{"formula": "face-centered cubic Pt(111) deposited on trigonal La₂O₂S(0001), coincidence cell 3", "xc": "r2SCAN+rVV10 with HSE06 band edges", "remark": "this method failed a lab check: a barrier's change between two metals on one substrate", "φ_Bn [eV]": 2.33, "φ_Bp [eV]": 1.75}
{"formula": "In0.625Ga0.375As/In0.4375Al0.125Ga0.4375As on InP(001)", "xc": "HSE06 with spin–orbit coupling", "barrier height for electrons going from In₀.₆₂₅Ga₀.₃₇₅As to In₀.₄₃₇₅Al₀.₁₂₅Ga₀.₄₃₇₅As [eV]": 0.238, "barrier height for holes going from In₀.₆₂₅Ga₀.₃₇₅As to In₀.₄₃₇₅Al₀.₁₂₅Ga₀.₄₃₇₅As [eV]": 0.0640, "calculated E_g(In₀.₆₂₅Ga₀.₃₇₅As) [eV]": 0.536, "calculated E_g(In₀.₄₃₇₅Al₀.₁₂₅Ga₀.₄₃₇₅As) [eV]": 0.837}
{"formula": "film of cubic TiW(110) [bcc (110)] on tetragonal MgF₂(110)", "xc": "r2SCAN+rVV10", "remark": "this method failed a lab check: work of separation", "work of separation (WoS) [J m⁻²]": 1.20}
{"formula": "hexagonal AlN(112̄0)/cubic HfO₂(110), coincidence cell 3", "xc": "r2SCAN+rVV10 with HSE06 band edges", "barrier height for holes going from AlN to HfO₂ [eV]": 1.39, "barrier height for electrons going from HfO₂ to AlN [eV]": 1.61}
{"formula": "film of trigonal Ti₂O(011̄1) on hexagonal AlN(112̄0), coincidence cell 2", "xc": "r2SCAN+rVV10", "remark": "this method failed a lab check: work of separation", "work of separation (WoS) [J m⁻²]": 2.01}
{"formula": "Hg₀.₄₃₇₅Zn₀.₅₆₂₅Te/Cd₀.₇₅Mg₀.₂₅Te heterojunction, (001) orientation, at the in-plane lattice constant of CdTe", "xc": "HSE06 with spin–orbit coupling", "barrier height for electrons going from Hg₀.₄₃₇₅Zn₀.₅₆₂₅Te to Cd₀.₇₅Mg₀.₂₅Te [eV]": 0.545, "barrier height for holes going from Hg₀.₄₃₇₅Zn₀.₅₆₂₅Te to Cd₀.₇₅Mg₀.₂₅Te [eV]": 0.494, "calculated E_g(Hg₀.₄₃₇₅Zn₀.₅₆₂₅Te) [eV]": 0.604, "calculated E_g(Cd₀.₇₅Mg₀.₂₅Te) [eV]": 1.64}
{"formula": "P-3m1 Co2AlSi2(11-20) on Fm-3m LaMg3(111)", "xc": "r2SCAN+rVV10", "work of separation (WoS) [J m⁻²]": 2.48, "shortest distance across the interface [angstrom]": 2.47, "work function of Co₂AlSi₂ minus that of LaMg₃ [eV]": 2.01}
{"formula": "film of cubic CuI(110) on cubic InP(110)", "xc": "r2SCAN+rVV10", "work of separation (WoS) [J m⁻²]": 1.08, "shortest distance across the interface [angstrom]": 2.19, "interface dipole potential [eV]": -0.0701}
{"formula": "P213 RhSi(110) on F-43m ZnS(110)", "xc": "r2SCAN+rVV10", "remark": "this method failed a lab check: work of separation", "work of separation (WoS) [J m⁻²]": 0.817}
{"formula": "cubic TiIr₃(100) deposited on cubic CaS(100)", "xc": "r2SCAN+rVV10 with HSE06 band edges", "remark": "this method failed a lab check: a barrier's change between two metals on one substrate", "φ_Bn [eV]": 0.544, "φ_Bp [eV]": 2.85}
{"formula": "BaCdAsF", "sg": "No. 129", "xc": "r2SCAN+rVV10", "formation energy from the elements [eV/atom]": -2.12}
{"formula": "cubic TmMg(110) deposited on zircon-type HfSiO₄(101)", "xc": "r2SCAN+rVV10 with HSE06 band edges", "remark": "this method failed a lab check: a barrier's change between two metals on one substrate; 4f levels left out", "φ_Bn [eV]": 2.12, "φ_Bp [eV]": 5.17}
{"formula": "interface between V(110) and corundum-structured Al₂O₃(0001)", "xc": "r2SCAN+rVV10", "interlayer distance at the interface [angstrom]": 1.92}
{"formula": "film of cubic PrH₂(111) on tetragonal Sr₂ZnN₂(110)", "xc": "r2SCAN+rVV10", "remark": "this method failed a lab check: work of separation", "work of separation (WoS) [J m⁻²]": 0.905}
{"formula": "cubic NaBr(100)/orthorhombic RbO(001), coincidence cell 2", "xc": "r2SCAN+rVV10 with HSE06 band edges", "barrier height for holes going from NaBr to RbO [eV]": -4.71, "barrier height for electrons going from RbO to NaBr [eV]": -2.87}
{"formula": "cubic SrF₂(111)/cubic ThO₂(111)", "xc": "r2SCAN+rVV10 with HSE06 band edges", "barrier height for holes going from SrF₂ to ThO₂ [eV]": -3.01, "barrier height for electrons going from ThO₂ to SrF₂ [eV]": 0.0251}
{"formula": "film of orthorhombic MoO₃(100) on tetragonal Ga₂Te₅(101)", "xc": "r2SCAN+rVV10", "work of separation (WoS) [J m⁻²]": 0.197, "shortest distance across the interface [angstrom]": 2.12, "interface dipole potential [eV]": 0.986}
{"formula": "ordered In₀.₇₅Ga₀.₂₅N", "sg": "No. 121", "xc": "r²SCAN", "calculated bandgap [eV]": 0.26}
{"formula": "R-3c GaF3(01-12) on I-42d CuBS2(101)", "xc": "r2SCAN+rVV10", "work of separation (WoS) [J m⁻²]": 0.647, "shortest distance across the interface [angstrom]": 1.96, "interface dipole potential [eV]": 2.04}
{"formula": "R-3m Bi(01-12) on Pm-3m BaSnO3(100)", "xc": "r2SCAN+rVV10 with HSE06 band edges", "remark": "this method failed a lab check: a barrier's change between two metals on one substrate", "φ_Bn [eV]": 0.0931, "φ_Bp [eV]": 2.49}
{"formula": "P63/mmc CuAlO2(10-10) on F-43m InP(100)", "xc": "r2SCAN+rVV10 with HSE06 band edges", "barrier height for holes going from CuAlO₂ to InP [eV]": -0.770, "barrier height for electrons going from InP to CuAlO₂ [eV]": 1.35}
{"formula": "I4/mmm Ca4Sb2O(001) on Pnma SrGd2O4(001)", "xc": "r2SCAN+rVV10 with HSE06 band edges", "remark": "4f levels left out", "barrier height for holes going from Ca₄Sb₂O to SrGd₂O₄ [eV]": 2.72, "barrier height for electrons going from SrGd₂O₄ to Ca₄Sb₂O [eV]": -1.00}
{"formula": "film of orthorhombic Hf₃AlN(010) on cubic CaO(100)", "xc": "r2SCAN+rVV10", "remark": "this method failed a lab check: work of separation", "work of separation (WoS) [J m⁻²]": 1.71}
{"formula": "film of cubic La₂O₃(110) on cubic Cu₃NbSe₄(110)", "xc": "r2SCAN+rVV10", "work of separation (WoS) [J m⁻²]": 0.954, "shortest distance across the interface [angstrom]": 1.86, "interface dipole potential [eV]": -1.51}